DFT results

| compound | space group | theory | remark | magnetic moment per atom [μB/atom] |
|---|---|---|---|---|
| Sc$_{5}$Fe$_{2}$Sb | I4/mcm | DFT-PBE | - | 0.00 |
| Ag2AuIn4Sn2 | P-3m1 | DFT-r2SCAN | - | 0.00 |
| V$_{9}$O$_{8}$Cl$_{2}$ | R$\bar{3}$m | r2SCAN+rVV10 | the magnetic order is undecided | 0.16 |
| K$_{2}$TlBi | Fm$\bar{3}$m | DFT-PBE | - | 0.00 |
| NaSnP | P6$_{3}$mc | DFT-r2SCAN | - | 0.00 |
| PaBC | I4$_{1}$/amd | DFT-r2SCAN | - | 0.00 |
| Ni2SiP3 | Pm | DFT-r2SCAN | - | 0.00 |
| Li$_{3}$Mn$_{2}$BeP$_{3}$ | Cm | DFT-r2SCAN | - | 0.00 |